Calculated properties

Formula & Case & Functional & Remark & log10 of the backward rate constant in s⁻¹, including ZPE correction, at 125 °C & log10 of the backward rate constant in s⁻¹, including ZPE correction, at 400 °C \\
\hline
Ga DB backed by three As atoms near the In$_{0.5}$Ga$_{0.5}$As(110)/Al$_2$O$_3$ interface & 1.2 Å into the In0.5Ga0.5As from interface 1, the upper (110) face of In0.5Ga0.5As against Al2O3, total charge +1, reaction: Ga-H + H in a bond of the channel → bare Ga + H2 & HSE06 + transition-state theory with a kT/h prefactor & one path at one site in one model; the bonds that change differ from those named; not checked against measurements & -2.2 & 4.2 \\
near-interface Si dangling-bond defect backed by one Si and two O in SiO$_2$ on Si(111) & 1.4 Å into the amorphous SiO2 from interface 1, total charge 0, reaction: Si• + H2O → Si-OH + H & r2SCAN+rVV10 + transition-state theory with a kT/h prefactor & one path at one site in one model; the bonds that change differ from those named; the released atom ends up bonded, not free; an end point may not be fully relaxed; only one step of a longer route, starting from an intermediate; not checked against measurements & 5.9 & 9.0 \\
SiO$_2$ on Si$_{0.5}$Ge$_{0.5}$(001) coherently strained to Si & Si dangling bond (backed by two Si and one Ge, a model of the Pb1 centre) near the interface, 1.0 Å into the Si0.5Ge0.5 from interface 1, total charge -1, reaction: Si-H → bare Si + H in a nearby bond & HSE06 + transition-state theory with a kT/h prefactor & one path at one site in one model; the bonds that change differ from those named; this method missed its lab check & 10.3 & 11.6 \\